With r2SCAN+rVV10, we obtain for Pbcm thallium fluoride (100) on Pnma cesium lead bromide (010) an ideal work of separation (W_sep) of 0.287 J/m², a minimum distance across the interface d_min of 3.28 Å and an interface dipole barrier of -0.352 eV. Calculations on P6₃/mmc molybdenum diselenide (0001) on P6₃/mmc tungsten diselenide (0001), fit 2 with r2SCAN+rVV10 yield an ideal work of separation (W_sep) of 0.321 J/m², a minimum distance across the interface d_min of 3.52 Å and an interface dipole barrier of 0.0307 eV. Calculations on Fm3̄m potassium iodide (100) on F4̄3m cadmium telluride (110) with r2SCAN+rVV10 yield an ideal work of separation (W_sep) of 0.163 J/m², a minimum distance across the interface d_min of 3.01 Å and an interface dipole barrier of -0.590 eV. With r2SCAN+rVV10, we obtain for I41/a BaMoO4(001) on Pm-3m CsPbCl3(100) an ideal work of separation (W_sep) of 0.482 J/m², a minimum distance across the interface d_min of 3.12 Å and an interface dipole barrier of 0.697 eV.